First-principles data

With DFT-r2SCAN, we obtain for Li6Mn2ON2S(10-11) surface (R3m) (remark: may be polar) a surface formation energy of 0.67 J/m^2.
Calculations on Co2Pd3CuZn6(11-20) surface (P-3m1) with DFT-PBEsol yield a surface formation energy of 1.53 J/m^2.
With DFT-r2SCAN, we obtain for the (211) surface of MnCoAs (F-43m) a surface formation energy of 1.66 J/m^2.
With DFT-r2SCAN, we obtain for Li2VN2(101) surface (P4_2/nmc) a surface formation energy of 0.63 J/m^2.
Calculations on Ca3InSbTe3(310) surface (Pm-3m) with r2SCAN+rVV10 (remark: perhaps lowered by a distortion) yield a surface formation energy of 0.56 J/m^2.
Calculations on Fe5BeB2(001) surface (I4/mcm) (differently terminated) with DFT-r2SCAN yield a surface formation energy of 2.76 J/m^2.
With r2SCAN+rVV10, we obtain for AgHg2InTe4(101) surface (I-4) a surface formation energy of 0.39 J/m^2.
Calculations on the (11-22) surface of CrNb2N3 (P-62m) with DFT-r2SCAN yield a surface formation energy of 2.47 J/m^2.